Calculated properties

Task: estimate the r2SCAN result for rhombohedral HfTiNi$_{2}$ intermetallic (R$\bar{3}$m).
Answer: unscreened plasma energy of free electrons 2.95 eV, least unscreened plasma energy over polarisations 2.65 eV, lowest plasmon 15.35 eV, sunlight absorbed by an opaque piece 44 %, daylight through a 10 nm film 24 % and width of hyperbolic range 0.00 eV

Task: estimate the HSE06 result for orthorhombic Na$_{3}$O$_{4}$P (Pmn2$_{1}$).
Answer: theoretical band gap 5.78 eV